Computed values

With rev-vdW-DF2, we obtain for Rh(C2H4)2Cp adsorbed on Rh(211) precovered with 15.7 H per nm² (cell cross-section 1.78 nm^2) a d_min(Rh_ads-Rh_surf) of 3.13 Å, a shortest C-Rh distance (adsorbate C, surface Rh) of 2.39 Å, a largest Rh-C bond length inside the adsorbate of 2.38 Å and a r_max(C–C), adsorbate-internal bonds of 1.45 Å.